First-principles data

Task: estimate the HSE06 ΔSCF on r2SCAN+rVV10 geometries result for a C atom (in C7H9Mn; bonded to 3 C and Mn) of the adsorbed product of the step O-H* + Mn(EtCp)2 → O-Mn(EtCp)* + EtCpH on α-cristobalite SiO2(101) with 4.9 single silanols per nm² (coverage 0.61 per nm²) (remark: its lab check passed, but had no case like this; the product may have lower forms).
Answer: binding energy E_b of the carbon 1s level with respect to the vacuum level of the surface without adsorbates (calibrated to one measured line) 289.60 eV